Calculated properties

Within r²SCAN+rVV10, Si(100) with a BiOF(001) overlayer is found to have a shortest distance across of 1.78 Å and an interface dipole of -1.75 eV. Within r²SCAN+rVV10, Ge2Sb2Te5(0001) with an YAg(110) overlayer is found to have a shortest distance across of 2.76 Å and an interface dipole of -0.737 eV. Within r²SCAN+rVV10, AgCu2PS4(010) with a TiAl(110) overlayer is found to have a shortest distance across of 2.27 Å and an interface dipole of -0.718 eV. BeS(110) with a TiSi2(010) [Cmcm] overlayer was studied in r²SCAN+rVV10, where its shortest distance across equals 2.39 Å and its interface dipole equals -0.560 eV. Within r²SCAN+rVV10, CaF2(111) with a Cr3C(010) overlayer is found to have a shortest distance across of 1.97 Å and an interface dipole of 2.10 eV. BeO(0001)A with a HfW2(111) overlayer was studied in r²SCAN+rVV10, where its shortest distance across equals 2.29 Å and its interface dipole equals 1.01 eV. SrSiO3(10-1) with a Cu2GeTe3(101) overlayer was studied in r²SCAN+rVV10, where its shortest distance across equals 1.96 Å and its interface dipole equals 0.403 eV. AlP(110) with a Ti2Se(110) overlayer was studied in r²SCAN+rVV10, where its shortest distance across equals 2.37 Å and its interface dipole equals -1.11 eV.